Simulation summary

HfZr₂C₂ in C2/c | DFT-r2SCAN | 11 component of the elastic stiffness tensor in Voigt notation 366 GPa | 12 component of the elastic stiffness tensor in Voigt notation 75.7 GPa | 13 component of the elastic stiffness tensor in Voigt notation 104 GPa | 22 component of the elastic stiffness tensor in Voigt notation 300 GPa | 23 component of the elastic stiffness tensor in Voigt notation 79.3 GPa | 33 component of the elastic stiffness tensor in Voigt notation 360 GPa
Li₂UHf₂Se₆ in C2/m | DFT-r2SCAN | shortest Li–Se bond length 2.69 angstrom | shortest Hf–Se bond length 2.70 angstrom | shortest U–Se bond length 2.89 angstrom
LiCoCrO₄ in C2/c | r2SCAN+U | electron effective mass me* along the a direction 2.4 m_e | me* along b 2.5 m_e | effective electron mass along c* 16 m_e
Gd₄ReBr₄ in P4/ncc | r2SCAN+rVV10 | electron effective mass mn* (density of states) 5.1 m_e | effective DOS Nc (T = 300 K) 2.9e+20 per cm³ | energy difference from the first conduction band to the next with the same spin 0.00 eV | energy separation to the opposite-spin conduction band minimum 0.45 eV | hole effective mass mp* 1.6 m_e | valence-band density-of-states effective mass 3.8 m_e